## Sr23SiO24 (Cm)
DFT-r2SCAN results
bulk elastic modulus: 81 GPa

## Zr25Ge6N8Te4 (C2/m)
DFT-r2SCAN results
theoretical density: 6.96 g/cm^3
energy relative to the most stable decomposition products: 40 meV per atom
cohesive energy of the solid: 6.20 eV/atom
total DOS at the Fermi energy: 0.36 per eV per atom